Simulation summary

Formula & Case & Theory & Remark & Result \\
\hline
elementary step BH3* → BH2* + H* on B-covered Ru(10-15) with 11.8 preadsorbed B atoms per nm² & 1.35 nm² cell & r2SCAN+rVV10//rev-vdW-DF2 & the same calculation in rev-vdW-DF2 missed its lab check on clean surfaces' barriers & activation energy (Ea) relative to the adsorbed reactant state 0.18 eV; reverse reaction barrier with respect to separately adsorbed products 0.36 eV; Ea,app (from the gas-phase reactant) -2.78 eV; ΔΔE_TS (covered − clean, each vs. gas phase) 0.38 eV \\
dissociation of adsorbed Al(CH3CH(CH2)CH3)2(Cp) into adsorbed Al(CH3CH(CH2)CH3)2 and adsorbed Cp on Al/Ru-terminated RuAl(110) & - & optB88-vdW//rev-vdW-DF2 & the same calculation in rev-vdW-DF2 missed its lab check; an adsorbate's ring lies on the surface, and has nearly left its metal & activation energy (Ea) relative to the adsorbed reactant state 0.31 eV \\